First-principles data

Task: estimate the SevenNet-0 (machine-learned potential) result for a neutral hafnium vacancy in Hf2ZrFe9 (space group R-3m, rhombohedral) (36-atom host supercell, chemical potentials taken from the elemental phases).
Answer: formation energy 3.23 eV

Q: What does N12-SX give for a (110) film of Na2LiCoH6 (ca. 7 Å thick)?
A: The ionization potential is 6.08 eV.

Q: What does BEEF-vdW give for an IrPdCuGa(110) slab (space group F-43m, cubic) (thickness t = 4.2 Å)?
A: The DOS within ~0.2 eV of E_F is 0.782 states/eV per atom.

Q: What does r2SCAN-L give for a neutral lead vacancy (site 2 of 5) in Pb5Sn3SeTe7 (space group Cm, monoclinic) (48-atom host supercell, chemical potentials taken from the elemental phases) (remark: doubtful: it includes the strain energy of another functional's geometry)?
A: The formation energy is 1.52 eV.